r²SCAN predicts that HgSr2 (Pnma, #62) (remark: the magnetic order is undecided) has a magnetization M of 0.09 μB/atom.